Simulation summary

When a lanthanum–fluorine defect pair (La<sub>Hf</sub>–F<sub>O</sub>) in baddeleyite-type HfO<sub>2</sub> (charge -1, spin 1/2, on the O site with 3 Hf at a mean 2.08 Å, about C1 symmetry, nucleus: Hf with 7 O at 2.05 to 2.23 Å, 3.36 Å from the atom with the most spin) is calculated with HSE (remark: this charge is never the stable one), the Voronoi spin population of the atom is 0.029 electrons, the N<sub>s</sub>↑ − N<sub>s</sub>↓ in the atom's PAW sphere is 0.001 electrons and the integrated d spin density inside the atomic PAW sphere is 0.029 electrons.